Computed values

r²SCAN+rVV10 gives the ligand transfer F* + AlCl(CH3)2 → CH3* + AlFCl(CH3), which hands CH3 to a top Sc atom (originally bonded to 5 F; already with 1 CH3 in place of as many F) on 5-coordinated surface site of ScF3 (100) (1.62 nm² slab cell) (remark: other bonds change too) a q_Bader(Sc, reacting atom) at the TS of 2.10 e, a q_Bader(F, reacting atom) at the TS of -0.88 e, a q_Bader(Al, reacting atom) at the TS of 2.47 e and a q_Bader(C, reacting atom) at the TS of -0.56 e.